Calculated properties

NbTiMn$_2$La$_3$CaO$_{12}$ (space group P2$_1$, no. 4) was studied in r2SCAN+U, where its maximum local magnetic moment equals 4.18 μ_B, its saturation magnetization equals 0.00 T and its energy advantage of parallel spin alignment over the best alternative arrangement equals -5 meV per magnetic atom.
GeRu$_2$O$_5$ (space group Pmn2$_1$, no. 31) was studied in r²SCAN, where its heat of formation equals -1.29 eV per atom.